DFT results

[HSE] Ca₂NCl (calcium nitride chloride) (space group P6₃/mmc, no. 194), (112̄0)-oriented surface, 9.0 Å film: CBM depth below vacuum = 1.65 eV
[GGA-PBEsol] B2 VRu (space group Pm3̄m, no. 221), lutetium dopant on a vanadium site, 12.5% Lu (remark: doubtful): spin polarization ratio near the Fermi energy = 25.61 %, total magnetic moment per cell = 3.947 μB, highest spin magnetic moment among all atomic sites = 0.743 μB
[MACE-MPA-0 (machine-learned potential)] Mn₆In₃GaAl₂ (space group Cm, no. 8) (remark: doubtful: it relaxed to a cell whose proportions differ from the given one's by over 8%): bulk modulus B = 94 GPa
[HSE12s] layered LiMoO2 (space group R-3m), (10-10) surface, 8.0 Å film (remark: doubtful: the cells may differ in a second way, such as a distortion that only some of them made, so their differences needn't come from the stated change): mean density of states in a window of roughly ±0.2 eV centred on EF = 0.127 states/eV per atom
[HSE] (112̄0) La₆Co₂Pd surface (space group P3̄1m, no. 162), 13.9 Å film: electron work function = 2.65 eV
[GGA-PBEsol] (100) CsO₂Cl surface (space group Cmcm, no. 63), 16.2 Å film: VBM depth below vacuum = 4.72 eV
[r²SCAN+rVV10] Sc₂BiSbTe₆ (space group Cm, no. 8), 2D slab, 2 layers (remark: doubtful): CBM depth below vacuum = 4.50 eV
[r²SCAN] Y₂TiPt₃Al₄ (space group P4̄m2, no. 115), neutral vacant aluminum site (site 3 of 3), 30-atom cell: mean density of states in a window of roughly ±0.4 eV centred on EF = 0.662 states/eV per atom
[GGA-PBEsol] Ti6C3O2 (space group C2/m), (110) surface, 4.3 Å film: calculated electronic band gap = 0.00 eV
[r²SCAN+SOC] Hf₂Zr₂Al₃ (space group P6/mmm, no. 191), titanium dopant on a zirconium site, 1 in 12: mean density of states in a window of roughly ±0.4 eV centred on EF = 0.527 states/eV per atom
[HSE] Sr2IrCdIn (space group Cm): formation energy from the elements = -0.33 eV/atom
[r²SCAN+D3(BJ)-ATM+SOC] (110) Ta₃VW₄ surface (space group P4/mmm, no. 123), 11.2 Å film (remark: doubtful): mean density of states in a window of roughly ±0.2 eV centred on EF = 0.819 states/eV per atom